{"compound": "Hf₀.₅Zr₀.₅O₂ (polar orthorhombic Pca2₁) doped with Sc on 6.25% of the cation sublattice and charge-balanced by vacancies on 1.56% of O sites", "system": "+1% biaxial strain relative to the polar phase's (001) plane, lowest-energy orientation for this phase, one Hf₁₅Zr₁₅Sc₂O₆₃ SQS cell", "method": "r2SCAN+rVV10", "remark": "not checked against measurements", "minimum pseudocubic lattice parameter [Å]": 5.015, "pseudocubic lattice parameter bpc, with apc ≤ bpc ≤ cpc [Å]": 5.090, "long-axis lattice parameter of the pseudocubic cell [Å]": 5.293}
{"compound": "amorphous InZnO_x (In/Zn = 1/3)", "system": "Zn atom (with a share of the trapped electrons; neighbours O at 1.97, 1.97 and 2.07 Å; nearest metal Zn at 2.52 Å; 2.16 Å from the defect) at interstitial H (charge -1; as a hydroxyl; nearest metals Zn at 2.2 Å, Zn at 2.4 Å, Zn at 2.4 Å, Zn at 2.4 Å and Zn at 2.4 Å)", "method": "HSE06 on r2SCAN geometries", "remark": "such values missed their lab check; a learned potential made the glass; it may ionize in a larger cell; metals trap two of the electrons, and in HSE06 such forms are almost never as stable as charge +1", "⁶⁷Zn quadrupole coupling C_Q (eQV_zz/h) [MHz]": 28.0, "asymmetry parameter of the nuclear quadrupole interaction": 0.19}
{"compound": "two-atom system of uncharged C and Tc in free space", "system": "lowest electronic state found, relative to the separated-atom limit", "method": "scalar-relativistic Hartree-Fock", "remark": "not checked against measurements", "interatomic potential at 1 Å [eV]": 32.15, "interatomic potential at 1.1 Å [eV]": 16.81, "interatomic potential at 1.2 Å [eV]": 8.085, "interatomic potential at 1.3 Å [eV]": 3.201, "interatomic potential at 1.4 Å [eV]": 0.601}
{"compound": "the reaction CH3CHCHC* → CH2CHCHC* + H* on Al-terminated θ-CuAl2(001)", "method": "optB88-vdW//rev-vdW-DF2", "remark": "the same calculation in rev-vdW-DF2 missed its lab check", "forward barrier Ea,fwd, referenced to the adsorbed reactant [eV]": 1.18}
{"compound": "gas-phase dissociative attachment (e + BH(NH₂) → NH₂ + BH⁻)", "method": "PBE0-D3(BJ)//ωB97X-D3(BJ)", "remark": "not checked against measurements", "0 K thermochemical threshold energy [eV]": 4.95}
{"compound": "adatom of O on free-standing monolayer WSe2 (2H) under 2% biaxial compression", "method": "r2SCAN+rVV10", "remark": "the same atoms are lower as another defect; such values missed their lab check", "E(-1/0) - E_VBM [eV]": 2.05, "E_CBM - E(-1/0) [eV]": -0.28, "vacuum-referenced (0/-1) charge transition level [eV]": -3.22}
{"compound": "gaseous SiHCl2I", "system": "name: dichloroiodosilane", "method": "ωB97M-V without VV10//ωB97X-D3(BJ)", "net dipole moment [D]": 0.72}
{"compound": "In-Ga-Zn oxide (amorphous, 1:4:1 metal atomic ratio)", "system": "Ga atom (neighbours O at 1.88, 1.92, 1.93 and 2.32 Å; H at 1.53 Å; nearest metal Ga at 3.08 Å; 1.53 Å from the defect) at an O vacancy holding one H (charge -1; as H on metal; the missing O was bonded to 1 In and 2 Ga; nearest metals Ga at 1.7 Å, In at 1.8 Å, Ga at 2.3 Å, Ga at 3.2 Å and Ga at 3.3 Å)", "method": "HSE06 ΔSCF on r2SCAN geometries", "remark": "not checked against measurements; a learned potential made the glass; metals trap two of the electrons, and in HSE06 such forms are almost never as stable as charge +1; without the cell's charged background, about 0.2 eV higher per unit of positive charge", "Ga 2p core-level binding energy shift relative to the Ga average in the defect-free film [eV]": -0.54}
{"compound": "TiB₂", "space_group": "P6/mmm", "system": "aluminum-on-titanium substitution (Al_Ti), rich conditions defined by equilibrium with the elemental solids or by vacancy formation energies falling to zero, other intermetallic or compound phases disregarded", "method": "RPBE on r2SCAN geometries", "remark": "not checked against measurements; may not be converged with the cell's size", "defect formation energy of dissolved Al, Ti-rich chemical potentials, bulk Al reference [eV]": 3.26, "defect formation energy of dissolved Al, B-rich chemical potentials, bulk Al reference [eV]": 0.15}
{"compound": "phosphosilicate glass with one P to eight Si (modelled as Si32P4O74)", "system": "one NH3 molecule, at one cell's lowest site, centred 2.22 Å from the nearest atom of the undisturbed glass, closest contact H to O 1.91 Å", "method": "rev-vdW-DF2 on r2SCAN+rVV10 geometries", "remark": "not checked against measurements; the glass is a bond-switching model", "E_sol (vs. free gas, < 0 if bound) [eV]": -0.72}
{"compound": "Heusler ScCu2In", "space_group": "Fm-3m", "method": "PBEsol + Boltzmann transport with electron-phonon scattering", "remark": "the same calculation in r2SCAN missed its lab check on Hall coefficients for a constant mean free path; may not be converged", "ordinary Hall coefficient R0 in the weak-field limit at 295 K (negative for electron-like carriers) [×10⁻¹⁰ m³/C]": 0.416, "lattice-scattering-limited Hall mobility at 295 K [cm²/Vs]": 3.0}
{"compound": "diamond cubic Si", "system": "zinc–zinc defect pair (Zn_Si–Zn_Si), charge 0, spin 1, about D3d symmetry, nucleus: Si with 4 Si at 2.36 Å, 4.42 Å from the atom with the most spin, mean of 6 alike", "method": "r2SCAN on HSE06 geometries", "remark": "the ground state is unsure; probably depends on the cell's size", "net spin within the atom's Voronoi cell [electrons]": 0.002}